First-principles data

- reaction AlH(iPr-amd)* → AlH* + iPr-amd* on Al-terminated θ-CuAl2(001), iPr-amd: N,N'-diisopropylacetamidinate: optB88-vdW//rev-vdW-DF2 (remark: this method puts whole depositions too far uphill) ΔE of reaction with adsorbates at infinite separation 0.09 eV
- amorphous Si3N4 with 4.3 NH2 and 4.3 NH per nm², etch step (*N)3Si(NH2) + HCl(g) → (*N)3SiCl + NH3(g) (HCl replacing NH2), at the Si that starts bonded to N at 1.73, N at 1.73, N at 1.79 and N at 1.79 Å, whose 1.73 Å bond breaks, 1.16 nm² cell: r2SCAN+rVV10 (remark: its edge-sharing tetrahedra may be unusually reactive; one patch of a glass that a learned potential made; one site of one small amorphous model; the surface is metastable, as it has a lower form) d(Si–Cl) of the new bond in the product 2.07 angstrom
- HfF₄ (100) with one HfF₄ unit added, reaction Hf* + F* + HBr(g) → HfBr* + HF(g) at the added Hf atom (originally bonded to 6 F), 1.52 nm² cell: ωB97M-V//r2SCAN+rVV10 (remark: not checked against measurements) ligand uptake energy (negative = exothermic) 0.25 eV
- SiMe4 adsorbed on bare NiAl(110), coverage 1.08 per nm², intact: r2SCAN+rVV10 energy cost of deforming the surface to its adsorbed geometry 0.00 eV, adsorbate distortion energy 0.00 eV, interaction energy of adsorbate and substrate frozen in their adsorbed geometries -0.35 eV, nonlocal dispersion component of E_ads -0.27 eV
- Mo-substituted ZrO₂ in the antipolar orthorhombic Pbca structure with 12.5% dopant and 6.25% compensating vacancies, both on the cation sublattice, stress-free, one quasi-random Zr26Mo4O64 cell: PBEsol (remark: not checked against measurements) calculated bandgap energy (counting any defect levels) 1.80 eV
- disordered RuO₂ layer on Ru(0001), with 3.8 OH per nm² (a model of ruthenium's native oxide), inhibitor layer of acetylacetone (enol) (bound by Hacac + OH* → C5H7O2* + H2O), 1.57 nm² cell: optB88-vdW//r2SCAN+rVV10 (remark: r2SCAN+rVV10 missed its lab check on layers' densities and losses; its electronic state is in doubt; one patch of a glass that a learned potential made; sensitive to the site) reaction energy per additional molecule on increasing the coverage from 0 to 0.6 nm⁻² -0.96 eV, reaction energy per additional molecule on increasing the coverage from 0.6 to 1.3 nm⁻² -0.50 eV, reaction energy per additional molecule on increasing the coverage from 1.3 to 1.9 nm⁻² -0.70 eV, reaction energy per additional molecule on increasing the coverage from 1.9 to 2.5 nm⁻² -0.09 eV, reaction energy per additional molecule on increasing the coverage from 2.5 to 3.2 nm⁻² 0.49 eV
- zinc-blende GaAs (F-43m), Sn on Ga's site next to a vacancy of Ga, charge -2, atom: As with 3 Ga at 2.41 to 2.43 Å, 2.2 Å from the defect: PBEsol ΔSCF on r2SCAN geometries (remark: such values missed their lab check; one k-point can split like atoms by about 0.3 eV) As 3d binding energy shift with respect to the pristine bulk -1.01 eV
- electron-impact cracking of MnO₂F gas to MnOF⁺ + O + 2e⁻: PBE0-D3(BJ)//ωB97X-D3(BJ) (remark: not checked against measurements; a ground state's spin is unsure) 0 K thermochemical threshold energy 13.66 eV